Calculations on a polar o-phase (Pca21) ZrO2 (010) film with 6 layers of metal ions and vacuum on both sides (top and bottom surfaces each with 1 adsorbed HF per 27 Å² cell, polar direction c) with r2SCAN on r2SCAN+rVV10 geometries (remark: not checked against measurements) yield a surface energy (mean of both faces, relative to the crystal and free HF at 0 K) of 0.5 J/m2, an energy relative to the bulk monoclinic (P21/c) phase and free HF at 0 K of 183.4 meV per cation, an energy of the crystal that it was cut from relative to the bulk monoclinic (P21/c) phase of 50.0 meV per cation and an energy change from the bare film (per HF taken up, negative if favorable) of -2.316 eV. Calculations on an oxygen divacancy in cubic Y2O3 (charge +1, spin 1/2, about C2 symmetry, nucleus: O with 4 Y at 2.23 to 2.34 Å, 4.68 Å from the atom with the most spin, mean of 2 alike) with PBEsol on HSE06 geometries yield an isotropic ¹⁷O hyperfine coupling a of 2.78 MHz, an axial ¹⁷O hyperfine coupling b (A∥ = a + 2b) of 0.37 MHz, a quadrupole coupling eQVzz/h of ¹⁷O of -0.71 MHz and a net spin on the atom (in its Voronoi cell) of -0.009 electrons. Calculations on gaseous MgBr (name: magnesium monobromide) with ωB97M-V without VV10//ωB97X-D3(BJ) (remark: not checked against measurements) yield a mean static electronic polarizability of 10.5 Å³. Calculations on Ge at the Σ17 (530)[001] symmetric tilt boundary in bcc Mo (on a Mo site at a distance of 3.0 Å from the grain boundary plane, 1 solute atom per 0.87 nm² of boundary) with r2SCAN meta-GGA (remark: this method missed its lab check) yield a segregation energy from a substitutional site in bulk Mo (negative if bound) of -0.24 eV.